Computed values

Calculations on a neutral Se vacancy (site 6 of 6) in a sheet of ScBiSb2Se6 (20-atom cell, from the pure elements) with HSE06 hybrid DFT (remark: doubtful: it includes the strain energy of another functional's geometry) yield a formation energy E<sub>f</sub> of 1.76 eV. Calculations on a neutral sodium vacancy (VNa) (site 1 of 2) in rhombohedral I<sub>6</sub>KNa<sub>2</sub>Y (R3) (relative to the pure elements, supercell of 30 atoms) with DFT-LDA (remark: doubtful: it includes the strain energy of another functional's geometry) yield a formation energy E<sub>f</sub> of 3.57 eV. Calculations on a neutral platinum vacancy (VPt) (6-fold site) in rhombohedral BiPt<sub>2</sub>Se<sub>3</sub> (R-3m) (relative to the pure elements, supercell of 48 atoms) with r²SCAN+D3(BJ) yield a formation energy E<sub>f</sub> of 1.17 eV. With r2SCAN meta-GGA, we obtain for a neutral gallium vacancy (VGa) (site 1 of 4) in monoclinic AlGa<sub>2</sub>NP<sub>2</sub> (Cm) (relative to the pure elements, supercell of 36 atoms) a formation energy E<sub>f</sub> of 0.89 eV. With DFT-LDA, we obtain for a neutral Sc-on-Ti antisite in ScCoTiSi2 (C2/m) (30-atom cell, from the pure elements) (remark: doubtful: it includes the strain energy of another functional's geometry) a formation energy E<sub>f</sub> of -0.38 eV. Calculations on a neutral nickel-on-iron antisite defect (NiFe) (site 1 of 2) in orthorhombic Fe<sub>3</sub>Ni<sub>12</sub>Pt (Pmmm) (relative to the pure elements, supercell of 32 atoms) with PET-OMat-S (machine-learned potential) yield a formation energy E<sub>f</sub> of 0.34 eV. Calculations on a neutral Rh vacancy in TiRhCu4 (F-43m) (24-atom cell, from the pure elements) with SG4 yield a formation energy E<sub>f</sub> of 2.76 eV. With r2SCAN meta-GGA, we obtain for a neutral lithium interstitial (Li<sub>i</sub>) in rhombohedral Cl<sub>6</sub>Li<sub>2</sub>RbY (R-3) (relative to the pure elements, supercell of 40 atoms) a formation energy E<sub>f</sub> of 1.27 eV. Calculations on a neutral tellurium-on-mercury antisite defect (TeHg) in tetragonal CsHgNaTe<sub>2</sub> (I-4m2) (relative to the pure elements, supercell of 45 atoms) with MS1 (remark: doubtful: it includes the strain energy of another functional's geometry) yield a formation energy E<sub>f</sub> of 1.06 eV. Calculations on a neutral hafnium-on-titanium antisite defect (HfTi) in orthorhombic hafnium titanate (Pnc2) (relative to the pure elements, supercell of 24 atoms) with DFT (PBEsol) yield a formation energy E<sub>f</sub> of -1.06 eV. Calculations on a neutral aluminum vacancy (VAl) in tetragonal aluminum antimonide (P4<sub>2</sub>/mnm) (supercell size: 32 atoms, chemical potential limit: Al-rich) with HSE06 hybrid DFT (remark: doubtful: it includes the strain energy of another functional's geometry) yield a formation energy E<sub>f</sub> of 3.50 eV. With r2SCAN meta-GGA, we obtain for the neutral hydrogen interstitial (H<sub>i</sub>) in hexagonal close-packed magnesium (relative to the pure elements, supercell of 36 atoms) a formation energy E<sub>f</sub> of 0.10 eV. Calculations on a neutral potassium vacancy (VK) (4-fold site) in rhombohedral As<sub>2</sub>BeK<sub>4</sub> (R-3m) (relative to the pure elements, supercell of 49 atoms) with r²SCAN+D3(BJ) (remark: doubtful: it includes the strain energy of another functional's geometry) yield a formation energy E<sub>f</sub> of 2.03 eV. Calculations on a neutral Cs vacancy (8-fold site) in Cs3CuF6 (P-1) (30-atom cell, from the pure elements) with r²SCAN+D4 (remark: doubtful: it includes the strain energy of another functional's geometry) yield a formation energy E<sub>f</sub> of 5.73 eV. With DFT (PBEsol), we obtain for a neutral indium-on-antimony antisite defect (InSb) (site 5 of 8) in triclinic AlGa<sub>6</sub>InSb<sub>8</sub> (P1) (relative to the pure elements, supercell of 32 atoms) a formation energy E<sub>f</sub> of 1.20 eV. With r2SCAN meta-GGA, we obtain for the neutral nitrogen interstitial (N<sub>i</sub>) in rhombohedral Fe<sub>9</sub>Nb<sub>2</sub>Zr (R-3m) (relative to the pure elements, supercell of 36 atoms) (remark: doubtful: it includes the strain energy of another functional's geometry) a formation energy E<sub>f</sub> of 0.71 eV. Calculations on the neutral hydrogen interstitial (H<sub>i</sub>) in tetragonal AgBa<sub>2</sub>Pd<sub>3</sub>Sb<sub>4</sub> (P-4m2) (relative to the pure elements, supercell of 30 atoms) with PET-MAD-S 1.6 (machine-learned potential) yield a formation energy E<sub>f</sub> of 0.33 eV. With DFT (PBEsol), we obtain for the neutral boron interstitial (B<sub>i</sub>) in tetragonal AlV<sub>2</sub> (I4/mmm) (supercell size: 27 atoms, chemical potential limit: Al-rich) a formation energy E<sub>f</sub> of 0.78 eV. With HSE06 hybrid DFT, we obtain for a neutral palladium-on-magnesium antisite defect (PdMg) in tetragonal MgPdPt<sub>4</sub>Sb (P4/mmm) (relative to the pure elements, supercell of 28 atoms) (remark: doubtful: it includes the strain energy of another functional's geometry) a formation energy E<sub>f</sub> of 2.82 eV. Calculations on a neutral scandium-on-tellurium antisite defect (ScTe) (site 2 of 2) in monoclinic S<sub>2</sub>Sc<sub>6</sub>SeTe<sub>3</sub> (C2/m) (relative to the pure elements, supercell of 36 atoms) with r2SCAN meta-GGA yield a formation energy E<sub>f</sub> of 4.97 eV. With r²SCAN+SOC, we obtain for a neutral tellurium vacancy (VTe) in tetragonal titanium monotelluride (I4<sub>1</sub>md) (supercell size: 36 atoms, chemical potential limit: Ti-rich) a formation energy E<sub>f</sub> of 2.44 eV. Calculations on a neutral palladium-on-hafnium antisite defect (PdHf) in tetragonal FeHfPd<sub>6</sub> (P4/mmm) (relative to the pure elements, supercell of 32 atoms) with DFT-LDA yield a formation energy E<sub>f</sub> of 3.59 eV. Calculations on a neutral Zn vacancy in Ca3ZnO4 (Cmmm) (32-atom cell, from the pure elements) with r2SCAN meta-GGA yield a formation energy E<sub>f</sub> of 5.34 eV. Calculations on a neutral selenium interstitial (Se<sub>i</sub>) in trigonal SSe<sub>7</sub>Sn<sub>2</sub>Ti<sub>2</sub> (P3m1) (relative to the pure elements, supercell of 36 atoms) with PET-OMat-S (machine-learned potential) (remark: doubtful: it includes the strain energy of another functional's geometry) yield a formation energy E<sub>f</sub> of 1.40 eV. Calculations on a neutral aluminum-on-indium antisite defect (AlIn) in tetragonal AlInMg (P4/nmm) (relative to the pure elements, supercell of 54 atoms) with HSE06 hybrid DFT (remark: doubtful: it includes the strain energy of another functional's geometry) yield a formation energy E<sub>f</sub> of 0.25 eV. Calculations on a neutral nickel-on-lanthanum antisite defect (NiLa) in monoclinic GeLa<sub>2</sub>NiO<sub>6</sub> (C2/m) (relative to the pure elements, supercell of 30 atoms) with r2SCAN meta-GGA (remark: not the ground state) yield a formation energy E<sub>f</sub> of 8.39 eV. With SevenNet-l3i5 (machine-learned potential), we obtain for a neutral Co vacancy in MnCoGa2 (I4/mmm) (32-atom cell, from the pure elements) (remark: doubtful: it relaxed to a cell whose proportions differ from the given one's by over 8%) a formation energy E<sub>f</sub> of 0.46 eV. With vdW-DF-cx, we obtain for a neutral Ba interstitial in cubic BaSnO3 (Pm-3m) (40-atom cell, from the pure elements) (remark: doubtful: it includes the strain energy of another functional's geometry) a formation energy E<sub>f</sub> of 9.03 eV. Calculations on a neutral copper-on-platinum antisite defect (CuPt) in orthorhombic Cu<sub>3</sub>Pt<sub>2</sub>Zn<sub>3</sub> (Pmmm) (relative to the pure elements, supercell of 32 atoms) with r²SCAN+SOC (remark: doubtful: it includes the strain energy of another functional's geometry) yield a formation energy E<sub>f</sub> of 1.26 eV. Calculations on a neutral rhodium vacancy (VRh) (site 3 of 4) in tetragonal Rh<sub>9</sub>Ti<sub>2</sub>Zn (P4/mmm) (relative to the pure elements, supercell of 48 atoms) with HSE06 hybrid DFT (remark: doubtful: it includes the strain energy of another functional's geometry) yield a formation energy E<sub>f</sub> of 2.67 eV. Calculations on a neutral bismuth vacancy (VBi) in tetragonal BiTeU (P4/nmm) (relative to the pure elements, supercell of 24 atoms) with r2SCAN meta-GGA (remark: doubtful: it includes the strain energy of another functional's geometry) yield a formation energy E<sub>f</sub> of 0.87 eV. With HSE06 hybrid DFT, we obtain for the neutral copper interstitial (Cu<sub>i</sub>) in rhombohedral Cl<sub>6</sub>RbTl<sub>2</sub>Y (R3) (relative to the pure elements, supercell of 30 atoms) (remark: doubtful: it includes the strain energy of another functional's geometry) a formation energy E<sub>f</sub> of 2.55 eV.